Computed values

Task: estimate the r2SCAN on HSE06 geometries result for Ge on Zr's site next to Ge on Zr's site in monoclinic ZrO2 (P21/c) (charge +1, spin 1/2, about Ci symmetry, nucleus: Zr with 7 O at 2.05 to 2.30 Å, 4.52 Å from the atom with the most spin, mean of 2 alike) (remark: the isotropic part is numerically unsure by about 3 MHz; the isotropic part lacks core polarization; in a test radical the isotropic part was over 25% off the all-electron value).
Answer: a_iso(⁹¹Zr) -0.71 MHz